DFT results

* Al5 As3 N2 (Imm2): PBEsol+D3(BJ) calculated band gap 0.0 eV
* CaAg4P2 (Cmmm), at 10 GPa: HSE06 cell volume per atom 17 A^3/atom
* Ga1 Li2 Te4 Tl1 (I-4): HSE06 calculated band gap 1.7 eV
* Li2RaSiS4 (I-42m): HSE06 calculated band gap 3.9 eV